First-principles data

We ran HSE06 on r2SCAN geometries on rutile GeO2 (P42/mnm) with Ce on 6.25% of the Ge sites (2.2×10²¹ cm⁻³) (periodic array of neutral dopants, at the undoped r2SCAN lattice, site symmetry mmm, no spin-orbit coupling) (remark: not checked against measurements; another form is close in energy, and other methods may prefer it) and found that its number of free carriers per dopant in the host's bands is 0.00 and its calculated gap between the doped cell's filled and empty bands (at the sampled k-points) is 4.071 eV.
When an ordered monolayer of the carboxylic acid C13H26O2 (R-COOH → RCOO* + H*, R = dodecyl, H* on a surface anion) on rutile GeO₂, clean (110) surface (2.8 molecules per nm², 1 per cell) is calculated with rev-vdW-DF2 (remark: this kind of calculation missed its lab check; sensitive to the slab's thickness; such changes were mostly too negative), the change in work function on coating (the step in the vacuum level, with no band bending) is -2.59 eV.
When the reaction B(CH3)3(g) → B(CH3)2* + CH3* (dissociative adsorption) at the two atoms of one dimer (bare Si and bare Si) on otherwise H-covered 3C-SiC(001)-2×1 (1.52 nm² cell) is calculated with r2SCAN+rVV10 (remark: not checked against measurements), the adsorption energy before reaction (negative if bound) is -0.55 eV and the reaction energy (from the separated reactants to the product) is -2.72 eV.
When a Zn atom (bonded to 4 O at 1.89 to 2.35 Å) in amorphous InGaZnO_x (In/Ga/Zn molar ratio 1/1/4) (defect-free, quenched sample 6) is calculated with HSE06 on r2SCAN geometries (remark: such values missed their lab check; a learned potential made the glass), the quadrupole coupling C_Q of ⁶⁷Zn is 35.5 MHz.
When a near-interface C dangling bond with three Si neighbours in SiO₂ on the polar 4H-SiC surfaces (0.8 Å into the 4H-SiC from interface 2, the C face, (000-1), of 4H-SiC against SiO2, total charge -1, reaction: C-H + H in a bond of the channel → bare C + H2) is calculated with r²SCAN (remark: one path at one site in one model; the bonds that change differ from those named; more than one step, with one saddle converged; only one step of a longer route, starting from an intermediate; the bond breaks after this top; the same calculation in HSE06 missed its lab check), the energy of the transition state relative to the neutral dangling bond alone, H2 in the gas and an electron at the conduction edge of 4H-SiC is 0.83 eV.
When the band of the Si-C stretch of CH3 bonded to Si (one mode per cell) at the reacting site after the step SiMe3(NMe2) → SiMe3* + NMe2* on clean Mo(110) (1.1 nm² cell) is calculated with rev-vdW-DF2 (remark: not checked against measurements; the product may have lower forms), the infrared intensity (per cell, field normal to the surface) is 2.1 km/mol.
When the ligand transfer F* + SOCl2 → Cl* + SOFCl, which hands Cl to the added Al atom (originally bonded to 5 F) on α-AlF3(01-12) with one added AlF3 unit (1.92 nm² cell) is calculated with r2SCAN+rVV10, the zero-point correction to the activation barrier (from the adsorbed state) is -0.05 eV, the zero-point correction to the transition-state energy (relative to the separated reactants) is 0.00 eV, the zero-point correction to the adsorption energy before reaction is 0.04 eV and the zero-point correction to the reaction energy (from the separated reactants to the separated products) is -0.01 eV.
We ran r²SCAN on a Ga atom (bonded to 4 O at 1.81 to 1.93 Å) in amorphous Ga2O3 (defect-free, quenched sample 5) (remark: such values missed their lab check; a learned potential made the glass) and found that its quadrupole coupling C_Q of ⁷¹Ga is 30.8 MHz and its field-gradient asymmetry η is 0.35.
When the band of the antisymmetric Si-Cl stretch of Cl bonded to Ru and Si (one mode per cell) at the reacting site after the step SiCl4 → SiCl3* + Cl* on clean Ru(0001) (1.0 nm² cell) is calculated with GGA-PBEsol (remark: the product may have lower forms), the mean length of the stretching bonds is 2.187 Å.
We ran r²SCAN on an extra rhodium atom in compacted amorphous SiO₂ (Fermi level at mid-gap) (remark: not checked against measurements; the glass is a bond-switching model) and found that its most stable charge state is 1 e.
When a two-layer HfSSe on HfS₂ heterostructure in the AbC AcB stacking, with S-Hf-Se sequence from the bottom in the top layer (sites lettered from the bottom, anions in capitals, strained to a common lattice) is calculated with rev-vdW-DF2 with spin-orbit coupling (remark: not checked against measurements), the valence band maximum relative to the vacuum above (at Γ) is -5.687 eV, the share of the valence band maximum on layer 1 from the bottom is 0.00 %, the share of the valence band maximum on layer 2 from the bottom is 100 %, the conduction band minimum relative to the vacuum above (at M) is -5.279 eV, the share of the conduction band minimum on layer 1 from the bottom is 78 % and the share of the conduction band minimum on layer 2 from the bottom is 22 %.
We ran HSE06 ΔSCF on r2SCAN+rVV10 geometries on an O atom (in C7H12NOZr; bonded to H and Zr; accepting 2 H bonds from O) of the adsorbed product of the step O-Zr(C5H5)(NMe2)2* + H2O → O-Zr(C5H5)(NMe2)(OH)* + HNMe2 (earlier: ZrCp(NMe2)3 binds at O-H and loses NMe2 as HNMe2) on hydroxylated (0001) slab of hexagonal La₂O₃ (OH coverage: 10.0 nm⁻²) (coverage 0.83 per nm²) (remark: not checked against measurements; one of several forms of this termination; the surface is metastable, as it has a lower form; the product may have lower forms; a little less sure, as it converged slowly) and found that its core-level O 1s binding-energy shift (relative to O bonded to 2 H in gaseous H2O) is -5.40 eV.
When the reaction Cl* + H* → HCl(g) (recombinative desorption) at two bonded surface atoms (In-Cl and As-H) on otherwise adsorbate-free InAs(110) surface (1.57 nm² cell) is calculated with HSE06-D3(BJ)//r2SCAN+rVV10 (remark: not checked against measurements), the reaction energy (to the separated products) is 1.25 eV, the reaction energy (to the adsorbed products, before desorption) is 0.89 eV and the desorption energy of the gaseous product is 0.36 eV.
When solid Mg(C2H12B2N)2(dme) (C2H12B2N has SMILES [BH3-][N+]([BH3-])(C)C) (molecular crystal, space group C2/c, 4 formula units per primitive cell) is calculated with r2SCAN+rVV10//rev-vdW-DF2 (remark: the same calculation in rev-vdW-DF2 missed its lab check on differences between like compounds), the static sublimation energy (no vibrations) is 126.0 kJ/mol and the sublimation enthalpy at 298 K is 122.7 kJ/mol.
When the reaction SiH3CH3* → CH3* + SiH3* on Si-terminated IrSi(011) (axes b < a < c) precovered with 2.5 CH2CHCH2 per nm² (1.57 nm² cell) is calculated with RPBE//rev-vdW-DF2 (remark: the layer rearranges into a higher form than its reference, and a lower one may exist), the reverse activation barrier from the separately adsorbed products is 3.32 eV.
When a Zn atom (neighbours O at 1.90, 1.96, 1.98 and 1.98 Å; nearest metal In at 3.06 Å; 2.43 Å from the defect) at interstitial H (charge +1; as a hydroxyl; nearest metals Zn at 2.4 Å, Zn at 2.4 Å, In at 2.6 Å, Ga at 2.7 Å and In at 2.9 Å) in amorphous InGaZnO_x (In/Ga/Zn molar ratio 5/1/6) is calculated with HSE06 on r2SCAN geometries (remark: such values missed their lab check; a learned potential made the glass), the quadrupole coupling C_Q of ⁶⁷Zn is 10.7 MHz and the field-gradient asymmetry η is 0.45.